rhombohedral Cr2AlNbS6 (R3, no. 146)
functional: PET-OMat-S (machine-learned potential)
energy of formation: -0.83 eV/atom

trigonal HfTi2N3 (P-3m1, no. 164)
functional: TPSS
remark: doubtful: it includes the strain energy of another functional's geometry
energy of formation: -1.81 eV/atom

Zr3N (R-3c)
functional: r²SCAN
energy of formation: -1.03 eV/atom

EuB2C (Pbam)
functional: PBE+U
energy of formation: -0.21 eV/atom

MgCd3Se2Te2 (P3m1)
functional: PBEsol
energy of formation: -0.58 eV/atom

cubic Li2CaSi (Pm-3m, no. 221)
functional: MACE-MPA-0 (machine-learned potential)
energy of formation: -0.09 eV/atom

cubic TiMoCo2 (Fm-3m, no. 225)
functional: revPBE
energy of formation: -0.08 eV/atom

monoclinic Pb2ZrSnSe6 (Cm, no. 8)
functional: MACE-MPA-0 (machine-learned potential)
energy of formation: -0.62 eV/atom

orthorhombic TaNiSi4 (F222, no. 22)
functional: WC
remark: doubtful: it includes the strain energy of another functional's geometry
energy of formation: -0.12 eV/atom

tetragonal ZnO (P4/nmm, no. 129)
functional: LDA
remark: doubtful: it relaxed to a cell whose proportions differ from the given one's by over 8%
energy of formation: -1.27 eV/atom
experiment: ZnO (zincite, P63mc): formation enthalpy = -348.3 kJ/mol (298 K)

rhombohedral Zr2Ti2CN3 (R-3m, no. 166)
functional: r²SCAN
energy of formation: -1.73 eV/atom

orthorhombic EuRhTl2Si2 (Imma, no. 74)
functional: PBE+U
energy of formation: -0.10 eV/atom